Computed values

SevenNet-0+D3(BJ) (machine-learned potential) gives inverse spinel MgGa2O4 in Imma, #74 a volume of 10 Å³/atom.